Computed values

Within DD-r2SCAN, the complex formed by a scandium substitutional on silicon and a scandium substitutional on silicon in 4H-carborundum (Si_k–Si_k site pair, M(q = 0) = 0 μ_B, M(q = -1) = 1 μ_B, with the q = -1 state metastable) (remark: the spin is unsure; may be a broken-symmetry spin state; such values missed their lab check) is found to have a Franck–Condon energy EFC in final charge state 0, from the ground-state geometry of initial charge state -1 of 0.37 eV, a Huang–Rhys factor on the q = 0 potential energy surface, starting from the q = -1 structure of 6.6, an effective phonon energy ħΩ in charge state 0, along the 0/-1 configuration coordinate of 48 meV, a Franck–Condon energy EFC in final charge state -1, from the ground-state geometry of initial charge state 0 of 0.46 eV, a Huang–Rhys factor on the q = -1 potential energy surface, starting from the q = 0 structure of 8.0 and an effective phonon energy ħΩ in charge state -1, along the 0/-1 configuration coordinate of 51 meV.
Within DD-r2SCAN, the complex formed by interstitial oxygen and a zinc substitutional in diamond cubic elemental silicon (space group Fd-3m) (overall spin moment 0 μB when the defect charge is 0, 1 μB when it is -1, metastable arrangement when it is 0) (remark: such values missed their lab check) is found to have a Franck–Condon energy EFC in final charge state 0, from the ground-state geometry of initial charge state -1 of 0.28 eV, a Huang–Rhys factor on the q = 0 potential energy surface, starting from the q = -1 structure of 21, an effective phonon energy ħΩ in charge state 0, along the 0/-1 configuration coordinate of 13 meV, a Franck–Condon energy EFC in final charge state -1, from the ground-state geometry of initial charge state 0 of 0.33 eV, a Huang–Rhys factor on the q = -1 potential energy surface, starting from the q = 0 structure of 21 and an effective phonon energy ħΩ in charge state -1, along the 0/-1 configuration coordinate of 16 meV.
Within HSE06, N on O's site in monoclinic ZrO2 (space group P21/c) (on the O site with 3 Zr neighbours at a mean 2.09 Å, net spin 1 μB at charge +2 and 0 μB at charge +1, in a metastable form at charge +1) (remark: it has rearranged away from the named sites; one charge is never the lowest (negative U); such values missed their lab check) is found to have a Franck–Condon energy EFC in final charge state +2, from the ground-state geometry of initial charge state +1 of 1.74 eV, a Huang–Rhys factor on the q = +2 potential energy surface, starting from the q = +1 structure of 59, an effective phonon energy ħΩ in charge state +2, along the +2/+1 configuration coordinate of 26 meV, a Franck–Condon energy EFC in final charge state +1, from the ground-state geometry of initial charge state +2 of 1.28 eV, a Huang–Rhys factor on the q = +1 potential energy surface, starting from the q = +2 structure of 37 and an effective phonon energy ħΩ in charge state +1, along the +2/+1 configuration coordinate of 30 meV.
The complex formed by interstitial hydrogen and a titanium substitutional on hafnium in m-hafnium(IV) oxide (total magnetic moment 1 μB for q = -2 and 2 μB for q = -3) was studied in DD-r2SCAN (remark: the pair isn't bound at some charges; such values missed their lab check), where its Franck–Condon energy EFC in final charge state -2, from the ground-state geometry of initial charge state -3 equals 1.05 eV, its Huang–Rhys factor on the q = -2 potential energy surface, starting from the q = -3 structure equals 18, its effective phonon energy ħΩ in charge state -2, along the -2/-3 configuration coordinate equals 51 meV, its Franck–Condon energy EFC in final charge state -3, from the ground-state geometry of initial charge state -2 equals 1.00 eV, its Huang–Rhys factor on the q = -3 potential energy surface, starting from the q = -2 structure equals 19 and its effective phonon energy ħΩ in charge state -3, along the -2/-3 configuration coordinate equals 46 meV.